According to transition-state theory on optB88-vdW//r2SCAN+rVV10, the reaction O-H* + HfCp2Me2 → O-Hf(C5H5)2Me* + CH4 (HfCp2Me2 = bis(cyclopentadienyl)dimethylhafnium) at a full inhibitor layer of bis(dimethylamino)dimethylsilane (bound by SiMe2(NMe2)2 + H* → SiC4H12N* + C2H7N; 2.1 per nm²) on amorphous SiO₂ with 4.1 OH/nm² (supercell area 1.45 nm², p_gas = 10 Pa) (remark: not checked against measurements; one patch of a glass that a learned potential made; the slab has a lower form; with estimated vibrations) has a Arrhenius activation energy of the reaction from the adsorbed state (250 °C) of 1.60 eV, a log10 of the rate constant of the reaction from the adsorbed state in s⁻¹ (250 °C) of -4.0, a log10 of the reverse rate constant in s⁻¹ (250 °C) of -6.4 and a log10 of the reaction probability per collision (250 °C) of -11.9. At the transition-state theory on r2SCAN+rVV10 level, the reaction RuO4 → RuO3* + O* at a full inhibitor layer of CF3COOH (bound by CF3COOH → C2O2F3* + ½ H2; 6.3 per nm²) on clean ruthenium (0001) surface (supercell area 1.57 nm², p_gas = 10 Pa) (remark: not checked against measurements; from a constrained structure, not a true saddle; the inhibitors move aside, over an unknown barrier; the rate leaves out the wait in a deeper state, so may be far too fast; the top may be a constrained point on the way into the layer; with estimated vibrations) shows a Arrhenius activation energy of the reaction from the adsorbed state (250 °C) of 2.61 eV, a log10 of the prefactor of the reaction from the adsorbed state in s⁻¹ (250 °C) of 12.1, a log10 of the rate constant of the reaction from the adsorbed state in s⁻¹ (250 °C) of -13.1, a log10 of the reverse rate constant in s⁻¹ (250 °C) of -38.7 and a log10 of the reaction probability per collision (250 °C) of -26.7. At the transition-state theory on r2SCAN+rVV10 level, the reaction SiMe2(tBu)(NMe2) → C8H20NSi* + H* (by C-H scission; SiMe2(tBu)(NMe2) = (tert-butyl)(dimethylamino)dimethylsilane) on clean copper (111) surface (supercell area 0.88 nm², p_gas = 10 Pa) (remark: this method missed its lab check on sticking probabilities) shows a Arrhenius activation energy of the reaction from the adsorbed state (250 °C) of 0.81 eV, a log10 of the prefactor of the reaction from the adsorbed state in s⁻¹ (250 °C) of 11.7, a log10 of the rate constant of the reaction from the adsorbed state in s⁻¹ (250 °C) of 3.9, a log10 of the reverse rate constant in s⁻¹ (250 °C) of 10.4 and a log10 of the reaction probability per collision (250 °C) of -5.3. According to transition-state theory on r2SCAN+rVV10, the reaction [C6H5N]H* + Mo(NMe2)4 → [C6H5N]Mo(NMe2)3* + HNMe2 (Mo(NMe2)4 = tetrakis(dimethylamido)molybdenum) at a full inhibitor layer of aniline (bound by aniline + OH* → C6H6N* + H2O; 4.5 per nm²), less one molecule per cell, on amorphous Al₂O₃ with 7.2 OH/nm² (supercell area 1.11 nm², p_gas = 10 Pa) (remark: not checked against measurements; an unconfirmed saddle; its electronic state is in doubt; one patch of a glass that a learned potential made; the slab has a lower form; with estimated vibrations) has a Arrhenius activation energy of the reaction from the adsorbed state (250 °C) of 2.32 eV, a log10 of the prefactor of the reaction from the adsorbed state in s⁻¹ (250 °C) of 9.4, a log10 of the rate constant of the reaction from the adsorbed state in s⁻¹ (250 °C) of -12.9, a log10 of the reverse rate constant in s⁻¹ (250 °C) of 9.0 and a log10 of the reaction probability per collision (250 °C) of -26.0. At the transition-state theory on optB88-vdW//r2SCAN+rVV10 level, the reaction O-H* + Ru(EtCp)2 → O-Ru(EtCp)* + EtCpH (Ru(EtCp)2 = bis(ethylcyclopentadienyl)ruthenium) at a full inhibitor layer of bis(dimethylamino)dimethylsilane (bound by SiMe2(NMe2)2 + H* → SiC4H12N* + C2H7N; 2.3 per nm²), less one molecule per cell, on hydroxylated m-ZrO₂(-111) slab carrying 4.5 bridging OH per nm² (supercell area 1.33 nm², p_gas = 10 Pa) (remark: not checked against measurements; with estimated vibrations) shows a Arrhenius activation energy of the reaction from the adsorbed state (250 °C) of 2.53 eV, a log10 of the rate constant of the reaction from the adsorbed state in s⁻¹ (250 °C) of -11.9, a log10 of the reverse rate constant in s⁻¹ (250 °C) of 5.0 and a log10 of the reaction probability per collision (250 °C) of -17.8. According to transition-state theory on optB88-vdW//r2SCAN+rVV10, the reaction Mo(CO)5* + H2 → Mo(CO)4(H2)* + CO on Si(100)-(2×1), with one H on each dimer atom, carrying the product of Mo(CO)6 → Mo(CO)5* + CO (supercell area 1.18 nm², p_gas = 10 Pa) (remark: not checked against measurements; a lower path may exist; the ligand could probably leave far faster unaided) has a Arrhenius activation energy of the reaction from the adsorbed state (250 °C) of 1.55 eV, a log10 of the rate constant of the reaction from the adsorbed state in s⁻¹ (250 °C) of -2.7, a log10 of the reverse rate constant in s⁻¹ (250 °C) of 8.5 and a log10 of the reaction probability per collision (250 °C) of -14.7. At the transition-state theory on r2SCAN+rVV10 level, the reaction [C4H9S]* + MoOF4 → F* + [C4H9S]MoOF3* at a full inhibitor layer of butanethiol (bound by BuSH → C4H9S* + ½ H2; 5.6 per nm²) on bare (100) face of TiN (supercell area 1.78 nm², p_gas = 10 Pa) (remark: not checked against measurements; from a constrained structure, not a true saddle; its electronic state is in doubt; the adsorbed precursor is ionized, so this holds only at about one per cell; the reference layer relaxed to a lower form; the top may be a constrained point on the way into the layer; with estimated vibrations) shows a Arrhenius activation energy of the reaction from the adsorbed state (400 °C) of 1.25 eV, a log10 of the prefactor of the reaction from the adsorbed state in s⁻¹ (400 °C) of 12.2, a log10 of the rate constant of the reaction from the adsorbed state in s⁻¹ (400 °C) of 2.8 and a log10 of the forward rate per site in s⁻¹, ignoring the reverse reaction (400 °C) of -4.6. According to transition-state theory on r2SCAN+rVV10, the reaction Ru(tmm)(CO)3 → C7H5O3Ru* + H* (by C-H scission, and then H2O leaves to the gas; Ru(tmm)(CO)3 = tricarbonyl(trimethylenemethane)ruthenium) at a full inhibitor layer of acetylacetone (enol) (bound by Hacac + OH* → C5H7O2* + H2O; 2.8 per nm²), less one molecule per cell, on w-CoO(0001) with a bridging OH density of 5.7 × 10¹⁴ cm⁻² (Co native oxide model) (supercell area 1.40 nm², p_gas = 10 Pa) (remark: not checked against measurements; an unconfirmed saddle; other bonds change too; with estimated vibrations) has a Arrhenius activation energy of the reaction from the adsorbed state (250 °C) of 0.67 eV, a log10 of the prefactor of the reaction from the adsorbed state in s⁻¹ (250 °C) of 12.6, a log10 of the rate constant of the reaction from the adsorbed state in s⁻¹ (250 °C) of 6.2, a log10 of the reverse rate constant in s⁻¹ (250 °C) of 11.4 and a log10 of the reaction probability per collision (250 °C) of -8.3.